[DFT-PBE] Hf1 N4 Nb3(100) surface [Imm2], 4.5 Å thick film: computed band gap = 0.00 eV